Within r²SCAN+rVV10, tricarbonyl(2,3-dimethylbutadiene)ruthenium adsorbed on 4H-SiC(0001) with 1 ML of H (one atop each surface Si) (0.98 nm² cell) (remark: not checked against measurements; on the hexagonally stacked one of this polytype's two terraces) is found to have a molecular ΔE_ads (negative for binding) of -0.44 eV. Trichloro(cyclopentadienyl)hafnium adsorbed on a full inhibitor layer of acetylacetone (enol) (bound by Hacac + OH* → C5H7O2* + H2O; 3.3 per nm²) on amorphous HfO2 with 6.7 OH/nm² (1.19 nm² cell) was studied in HSE06-D3(BJ)//r²SCAN+rVV10 (remark: not checked against measurements; one patch of a glass that a learned potential made), where its molecular ΔE_ads (negative for binding) equals -0.71 eV. Within ωB97M-V//r²SCAN+rVV10, (1-ethyl-1,4-cyclohexadiene)(ethylbenzene)ruthenium adsorbed on α-cristobalite SiO2(101) with 4.9 Si-H per nm² (1.63 nm² cell) (remark: not checked against measurements) is found to have a molecular ΔE_ads (negative for binding) of -0.75 eV. Bis(ethylcyclopentadienyl)ruthenium adsorbed on a full inhibitor layer of benzenethiol (bound by PhSH → C6H5S* + ½ H2; 1.9 per nm²) on Ru (0001), bare (1.57 nm² cell) was studied in optB88-vdW//r²SCAN+rVV10 (remark: not checked against measurements), where its molecular ΔE_ads (negative for binding) equals -0.92 eV. Within RPBE//r²SCAN+rVV10, H2 adsorbed on a full inhibitor layer of butanethiol (bound by BuSH + OH* → C4H9S* + H2O; 3.8 per nm²) on disordered RuO2 layer on Ru(0001), with 3.8 OH per nm² (a model of ruthenium's native oxide) (1.57 nm² cell) (remark: r2SCAN+rVV10 missed its lab check on layers' densities and losses; a structure isn't fully relaxed; its electronic state is in doubt; one patch of a glass that a learned potential made) is found to have a molecular ΔE_ads (negative for binding) of 0.16 eV. HfCl4 adsorbed on a full inhibitor layer of butanethiol (bound by BuSH → C4H9S* + ½ H2; 5.3 per nm²) on W(110) surface covered by half a monolayer of oxygen on triply coordinated sites in a (2×1) pattern (1.70 nm² cell) was studied in r²SCAN+rVV10 (remark: not checked against measurements), where its molecular ΔE_ads (negative for binding) equals -0.41 eV. Tricarbonyl(trimethylenemethane)ruthenium adsorbed on a full inhibitor layer of phenylphosphonic acid (bound by PhPO3H2 → PC6H6O3* + ½ H2; 4.5 per nm²) on bare TiN(100) surface (1.78 nm² cell) was studied in optB88-vdW//r²SCAN+rVV10 (remark: not checked against measurements; its electronic state is in doubt), where its molecular ΔE_ads (negative for binding) equals -0.53 eV. H2 adsorbed on hydroxylated monoclinic ZrO2(-111), with 4.5 bridging OH per nm², carrying the product of Mo(C6H6)2 → Mo(C6H6)* + C6H6 (1.33 nm² cell) was studied in optB88-vdW//r²SCAN+rVV10 (remark: not checked against measurements; the precursor's own reaction is doubtful), where its molecular ΔE_ads (negative for binding) equals -0.13 eV.